Simulation summary

MgCd2Se3 (space group Imm2, orthorhombic), CB electrons by HSE06 + spin-orbit coupling → Seebeck coefficient at 900 K (doping 1e+18 per cm³) -401 μV/K, Seebeck coefficient at 900 K (doping 1e+19 per cm³) -212 μV/K, Seebeck coefficient at 900 K (doping 1e+20 per cm³) -74 μV/K
Ba3Sc4O9 (space group R-3m), holes by r2SCAN + spin-orbit coupling → Seebeck coefficient at 900 K (doping 1e+18 per cm³) 782 μV/K, Seebeck coefficient at 900 K (doping 1e+19 per cm³) 584 μV/K, Seebeck coefficient at 900 K (doping 1e+20 per cm³) 389 μV/K, Seebeck coefficient at 900 K (doping 1e+21 per cm³) 217 μV/K
Ba2Ge5Si3O18 (space group P-6), electrons by HSE06 + spin-orbit coupling → Seebeck coefficient at 900 K (doping 1e+18 per cm³) -542 μV/K, Seebeck coefficient at 900 K (doping 1e+19 per cm³) -346 μV/K, Seebeck coefficient at 900 K (doping 1e+20 per cm³) -162 μV/K
Ba6BiP3 (space group P21/m, monoclinic), p-type transport by r2SCAN + spin-orbit coupling (remark: The undoped crystal's own electrons and holes change the coefficient by 10 μV/K or more up to 10¹⁸ per cm³ at 600 K and up to 10¹⁹ at 900 K, and the second set's often at heavier doping and lower temperature too. Those values hang on the gap, and on giving electrons and holes the same relaxation time. r2SCAN usually makes a gap too narrow. HSE06 gives these bands a gap of 0.78 eV) → Seebeck coefficient at 900 K (doping 1e+18 per cm³) 181 μV/K, Seebeck coefficient at 900 K (doping 1e+19 per cm³) 310 μV/K, Seebeck coefficient at 900 K (doping 1e+20 per cm³) 217 μV/K, Seebeck coefficient at 900 K (doping 1e+21 per cm³) 26 μV/K
In5S5Br (space group Pmn21, orthorhombic), p-type transport by HSE06 + spin-orbit coupling → Seebeck coefficient at 900 K (doping 1e+18 per cm³) 623 μV/K, Seebeck coefficient at 900 K (doping 1e+19 per cm³) 425 μV/K, Seebeck coefficient at 900 K (doping 1e+20 per cm³) 229 μV/K, Seebeck coefficient at 900 K (doping 1e+21 per cm³) 59 μV/K
AgGaTeS (space group Cc, monoclinic), CB electrons by HSE06 + spin-orbit coupling → Seebeck coefficient at 900 K (doping 1e+18 per cm³) -398 μV/K, Seebeck coefficient at 900 K (doping 1e+19 per cm³) -210 μV/K, Seebeck coefficient at 900 K (doping 1e+20 per cm³) -78 μV/K
Cs2PdI6 (space group Fm-3m, cubic), CB electrons by r2SCAN + spin-orbit coupling (remark: The undoped crystal's own electrons and holes change the coefficient by 10 μV/K or more up to 10¹⁹ per cm³ at 300 K, up to 10²⁰ at 600 K and up to 10²⁰ at 900 K, and the second set's often at heavier doping and lower temperature too. Those values hang on the gap, and on giving electrons and holes the same relaxation time. r2SCAN usually makes a gap too narrow. HSE06 gives these bands a gap of 0.40 eV) → Seebeck coefficient at 900 K (doping 1e+18 per cm³) -57 μV/K, Seebeck coefficient at 900 K (doping 1e+19 per cm³) -59 μV/K, Seebeck coefficient at 900 K (doping 1e+20 per cm³) -83 μV/K, Seebeck coefficient at 900 K (doping 1e+21 per cm³) -60 μV/K
PbSbF7 (space group P-1, triclinic), p-type transport by r2SCAN + spin-orbit coupling (remark: The holes are so heavy that they may hop rather than move in bands, which the calculation assumes) → Seebeck coefficient at 900 K (doping 1e+18 per cm³) 821 μV/K, Seebeck coefficient at 900 K (doping 1e+19 per cm³) 622 μV/K, Seebeck coefficient at 900 K (doping 1e+20 per cm³) 425 μV/K, Seebeck coefficient at 900 K (doping 1e+21 per cm³) 233 μV/K
cubic cadmium peroxide (space group Pa-3, cubic), CB electrons by r2SCAN + spin-orbit coupling → Seebeck coefficient at 900 K (doping 1e+18 per cm³) -794 μV/K, Seebeck coefficient at 900 K (doping 1e+19 per cm³) -595 μV/K, Seebeck coefficient at 900 K (doping 1e+20 per cm³) -396 μV/K, Seebeck coefficient at 900 K (doping 1e+21 per cm³) -194 μV/K
gamma-tin(IV) nitride, p-type transport by HSE06 + spin-orbit coupling → Seebeck coefficient at 900 K (doping 1e+18 per cm³) 894 μV/K, Seebeck coefficient at 900 K (doping 1e+19 per cm³) 697 μV/K, Seebeck coefficient at 900 K (doping 1e+20 per cm³) 498 μV/K, Seebeck coefficient at 900 K (doping 1e+21 per cm³) 299 μV/K
YScW2N6 (space group C2/c, monoclinic), p-type transport by HSE06 + spin-orbit coupling → Seebeck coefficient at 900 K (doping 1e+18 per cm³) 717 μV/K, Seebeck coefficient at 900 K (doping 1e+19 per cm³) 519 μV/K, Seebeck coefficient at 900 K (doping 1e+20 per cm³) 324 μV/K, Seebeck coefficient at 900 K (doping 1e+21 per cm³) 149 μV/K
bismuth orthoniobate (space group I41/a, tetragonal), CB electrons by r2SCAN + spin-orbit coupling → Seebeck coefficient at 900 K (doping 1e+18 per cm³) -833 μV/K, Seebeck coefficient at 900 K (doping 1e+19 per cm³) -634 μV/K, Seebeck coefficient at 900 K (doping 1e+20 per cm³) -436 μV/K, Seebeck coefficient at 900 K (doping 1e+21 per cm³) -238 μV/K